Q: What does HSE06 give for CdSnTe2 in P4/mmm (on the lattice of PbSnTe2)?
A: The density of states within about 0.2 eV of the Fermi level is 0.164 states/eV per atom and the mean Fermi velocity is 7.018 10⁵ m/s.

Q: What does PBEsol give for Pd$_4$PtNi$_5$ in C2/m, #12 (in the unit cell of Fe$_4$PtNi$_5$)?
A: The density of states within about 0.2 eV of the Fermi level is 1.474 states/eV per atom, the spin polarisation near the Fermi level is -56.93 % and the largest spin moment on one atom is 0.676 μB.

Q: What does TM give for TiCo5Pt4 in P4/mmm?
A: The density of states within about 0.2 eV of the Fermi level is 0.967 states/eV per atom, the spin polarisation near the Fermi level is -64.21 % and the largest spin moment on one atom is 1.961 μB.

Task: estimate the r2SCAN result for VWMoMn in P4$_2$/mmc, #131 (uniaxial strain ∥ [001]: +1%).
Answer: density of states within about 0.2 eV of the Fermi level 0.375 states/eV per atom, energy relative to the unstrained cell 1.737 meV/atom and uniaxial stress, positive in tension 4.211 GPa

Q: What does SOGGA give for Pd$_2$AuAl in P4/mmm, #123?
A: The density of states within about 0.2 eV of the Fermi level is 0.316 states/eV per atom, the mean Fermi velocity is 8.203 10⁵ m/s, the shear modulus (Hill average) is 57.06 GPa, the Young's modulus (Hill average) is 155.4 GPa, the elastic constant C11 is 249.1 GPa and the elastic constant C12 is 140.1 GPa.

Task: estimate the TM result for MgNSe$_3$ in R$\bar{3}$, #148.
Answer: density of states within about 0.2 eV of the Fermi level 0.158 states/eV per atom

Q: What does HSE06 give for IrPtSi$_2$ in Pmc2$_1$, #26?
A: The density of states within about 0.2 eV of the Fermi level is 0.104 states/eV per atom, the shear modulus (Hill average) is 112.3 GPa, the Young's modulus (Hill average) is 288.4 GPa, the Poisson's ratio (Hill average) is 0.284, the longitudinal speed of sound in a polycrystal is 5.407 km/s and the transverse speed of sound in a polycrystal is 2.971 km/s.

Q: What does r2SCAN give for AgCu$_2$AsSe$_4$ in P$\bar{4}$2m, #111 (remark: doubtful: it relaxed to a cell whose proportions differ from the given one's by over 8%)?
A: The density of states within about 0.2 eV of the Fermi level is 0.578 states/eV per atom.